Calculations on MgCoFeO₄ in #91 with r2SCAN+U shifted to the HSE06 gap yield a refractive index at 589 nm (E ⊥ c) of 2.27 and a n (E ∥ c, λ = 589 nm) of 2.24.

With r2SCAN + spin-orbit coupling, we obtain for CsRa₂Cr₂F₁₁ in #139 a magnetocrystalline anisotropy energy per unit volume of -0.029 MJ/m³ and a MAE of -0.026 meV per magnetic atom.

With r2SCAN + spin-orbit coupling, we obtain for RhPd₁₄Pt in #38 a magnetocrystalline anisotropy energy per unit volume of 0.093 MJ/m³ and a MAE of 0.14 meV per magnetic atom.

With r²SCAN, we obtain for the a-Nb₀.₇B₀.₃O₂.₂–GaN interface (remark: a learned potential made the glass) a density of the dielectric of 3.275 g/cm3 and an electronic dielectric constant of the gate insulator of 3.493.

Calculations on Co₅PdPt₂ in #139 with r2SCAN + spin-orbit coupling yield a magnetocrystalline anisotropy energy per unit volume of 0.18 MJ/m³ and a MAE of 0.023 meV per magnetic atom.

With r²SCAN, we obtain for ZrAu₂Zn₃ in #191 a principal component of the electric field gradient at the gold site of -10.4 ×10²¹ V/m² and an EFG asymmetry (Au) of 0.00.

With r2SCAN + spin-orbit coupling, we obtain for Ag₃SnP₇ in #11 (remark: The undoped crystal's own electrons and holes change the coefficient by 10 μV/K or more up to 10¹⁸ per cm³ at 600 K and up to 10¹⁹ at 900 K, and the second set's often at heavier doping and lower temperature too. Those values hang on the gap, and on giving electrons and holes the same relaxation time. r2SCAN usually makes a gap too narrow. HSE06 gives these bands a gap of 1.09 eV) a number density of carriers of each sign without doping at 300 K of 2.8e+13 cm^-3.

With r2SCAN+rVV10 shifted to the HSE06 gap, we obtain for Zr2IBr5 in Amm2 a n(589 nm) of 1.70.

Calculations on BiIn₃S₆ in #11 with HSE06 + spin-orbit coupling yield a number density of carriers of each sign without doping at 900 K of 1.3e+15 cm^-3.

Calculations on ReNCl₄ in #79 with r2SCAN+rVV10 yield an rms vibrational amplitude of rhenium along a single axis at T = 298 K of 0.109 Å, an rms vibrational amplitude of nitrogen along a single axis at T = 298 K of 0.137 Å and an rms vibrational amplitude of chlorine along a single axis at T = 298 K of 0.149 Å.

Calculations on electrons as charge carriers in Co₂PdNb₄Se₁₂ in #12 with r2SCAN + spin-orbit coupling (remark: The undoped crystal's own electrons and holes change the coefficient by 10 μV/K or more up to 10²⁰ per cm³ at 300 K, up to 10²⁰ at 600 K and up to 10²⁰ at 900 K, and the second set's often at heavier doping and lower temperature too. Those values hang on the overlap, and on giving electrons and holes the same relaxation time. r2SCAN can close a real gap) yield a Seebeck coefficient at 900 K and a carrier concentration of 1e+18 cm⁻³ of -9 μV K⁻¹, a Seebeck coefficient at 900 K and a carrier concentration of 1e+19 cm⁻³ of -9 μV K⁻¹ and a Seebeck coefficient at 900 K and a carrier concentration of 1e+20 cm⁻³ of -12 μV K⁻¹.

With r²SCAN, we obtain for K₂AmO₃ in #12 a total magnetic moment per atom of 0.83 μ_B/atom.